ZrAl3-type MnPd3, (100)-plane biaxial strain: +2%, cell clamped out of plane
functional: PBEsol
DOS within ~0.2 eV of EF: 0.930 states/eV per atom
spin polarisation of the electronic states near the Fermi level: -2.53 %
maximum local spin moment: 3.925 μB
total energy per atom referenced to zero strain: 12.28 meV atom⁻¹
mean in-plane stress (negative in compression): 6.664 GPa
experiment: unstrained MnPd3 (long-period Cu3Au-type superlattice, I4/mmm): ordered moment 4.1 μB (powder, for Mn, neutron diffraction)

TaV2Ge2 [P4/mbm]
functional: PBEsol
DOS within ~0.2 eV of EF: 0.888 states/eV per atom